DFT results

## 3C-gallium phosphide, +2% biaxial strain parallel to (110)
PBEsol results
lowest optical-branch frequency at the BZ center (negative for an imaginary mode): 336.7 1/cm

## Ba3Al3SiGe2 (space group R32), +3% biaxial strain in the (0001) plane
PET-MAD-S 1.6 (machine-learned potential) results
strain-induced change in total energy: 18.25 meV atom⁻¹
avg. in-plane stress (+ = tension): 3.136 GPa

## CaCoNiAs2 (space group I-4m2), -1% biaxial strain in the (110) plane
LDA results
magnetic moment: 0.09 μB per atom

## V2N3 (space group P-3m1)
PBE results
N(E) within ~0.2 eV of E_F: 0.478 states/eV per atom

## SnVS2Se2, sheet, on the lattice of SnHfS2Se2
LDA results
magnetic moment: 0.05 μB per atom

## cubic TaNiAl2 (space group Fm-3m)
LDA results
atomic volume: 13.9 Å3/atom

## elpasolite CLLC
PBEsol+D3(BJ) results
remark: without LO-TO splitting
ω_max(Γ): 298 1/cm

## trigonal Ca2PH (space group P3m1)
PET-OMat-S (machine-learned potential) results
ΔH_f: -0.83 eV/atom

## NbP (space group I41md), +1.5% biaxial strain in the (110) plane
SevenNet-0 (machine-learned potential) results
lowest optical-branch frequency at the BZ center (negative for an imaginary mode): 120.0 1/cm

## trigonal ScGe2SbS5 (space group P3m1)
revPBE results
remark: doubtful
electron band mass: 0.79 mₑ

## orthorhombic GaAl2P3 (space group Cmc2_1), 56% unlike-species pairs, Cmc21 ordering
PBE results
ΔH_f: -0.55 eV/atom

## CuAlSiO4 (space group I212121), at 3 GPa
r2SCAN results
atomic volume: 10.6 Å3/atom

## ZnGa2S4 (space group P-42m)
r2SCAN+D3(BJ) results
remark: doubtful: it includes the strain energy of another functional's geometry
ΔE relative to I-4: 6.22 meV atom⁻¹

## monoclinic InGa5N6 (space group Cm)
GLLB-SC results
m_h* (harmonic average over directions): 0.525 mₑ

## Ga4N3Sb (space group P3m1)
r2SCAN+rVV10 results
a-axis length: 3.164 Å
lattice parameter c: 14.07 Å
mass density: 6.027 g/cm³
average nearest-neighbor distance: 2.043 Å
shortest Ga–neighbor distance in the first coordination shell: 1.937 Å
longest center-to-vertex distance in the Ga coordination polyhedron: 1.991 Å

## MnP-type palladium monosilicide
revTPSS results
N(E) within ~0.4 eV of E_F: 0.279 states/eV per atom

## cubic perovskite barium zirconate, -2.4% [111] uniaxial strain
GLLB-SC results
electron band mass: 0.56 mₑ

## zinc-blende GeC (space group F-43m), -1.5% biaxial strain in the (110) plane
LDA results
electron band mass: 0.32 mₑ

## Sn2GeSi3N8 (space group Pm), -2.4% uniaxial strain along [001]
SevenNet-0 (machine-learned potential) results
strain-induced change in total energy: 2.869 meV atom⁻¹
tension-positive uniaxial stress: -2.738 GPa

## hexagonal Pd6Ge2Si (space group P-6)
r2SCAN results
ΔH_f: -0.58 eV/atom

## trigonal SbPbPO6 (space group P312)
MACE-MPA-0 (machine-learned potential) results
atomic volume: 13.4 Å3/atom

## orthorhombic KAuS (space group Cmcm), -1.6% [001] uniaxial strain
r2SCAN results
calculated E_g^dir: 2.626 eV

## Pt5Te4 (space group P21/c)
PET-OMAD-S (machine-learned potential) results
G_Hill: 34.86 GPa
VRH Young's modulus: 95.80 GPa
VRH Poisson's ratio: 0.374
isotropic aggregate V_P: 3.687 km s⁻¹
transverse acoustic velocity v_T in polycrystalline form: 1.653 km s⁻¹
θ_D^el: 199.7 K

## tetragonal ordered Hf0.5Ti0.5O2 (space group I-4m2), +0.75% biaxial strain parallel to (001)
PBE results
strain-induced change in total energy: 1.149 meV atom⁻¹
avg. in-plane stress (+ = tension): 2.022 GPa